{"formula": "rhombohedral BaReF6", "sg": "R-3m", "xc": "SevenNet-0 (machine-learned potential)", "elastic constant C44 [GPa]": 12.80, "Poisson's ratio (Voigt–Reuss–Hill average)": 0.393, "polycrystalline longitudinal sound velocity [km/s]": 3.278, "transverse wave speed cT in a polycrystalline solid [km/s]": 1.374, "ΘD (elastic) [K]": 185.6}
{"formula": "rhombohedral NaYSSe", "sg": "R3m", "xc": "MACE-MPA-0 (machine-learned potential)", "elastic constant C44 [GPa]": 17.62, "Poisson's ratio (Voigt–Reuss–Hill average)": 0.236, "polycrystalline longitudinal sound velocity [km/s]": 4.322, "transverse wave speed cT in a polycrystalline solid [km/s]": 2.540, "ΘD (elastic) [K]": 287.8}
{"formula": "tetragonal Ga2Se2Te", "sg": "I4_1md", "xc": "r2SCAN", "elastic constant C44 [GPa]": 19.59, "Poisson's ratio (Voigt–Reuss–Hill average)": 0.213, "polycrystalline longitudinal sound velocity [km/s]": 3.223, "transverse wave speed cT in a polycrystalline solid [km/s]": 1.947, "ΘD (elastic) [K]": 208.3}
{"formula": "tetragonal Pt3Ni2Au", "sg": "P4/mmm", "xc": "EAM (force field)", "elastic constant C44 [GPa]": 60.04, "Poisson's ratio (Voigt–Reuss–Hill average)": 0.400, "polycrystalline longitudinal sound velocity [km/s]": 3.798, "transverse wave speed cT in a polycrystalline solid [km/s]": 1.548, "ΘD (elastic) [K]": 217.8}